* YPt2Si in Pnma, (100) surface, 10.9 Å film: BLYP (remark: doubtful: it includes the strain energy of another functional's geometry) surface energy per unit area 1.35 J m-2
* HfMoSi4 in P4/mmm, (110) surface, 9.1 Å film: DFT-HSE06 (remark: doubtful: it includes the strain energy of another functional's geometry) surface energy per unit area 1.95 J m-2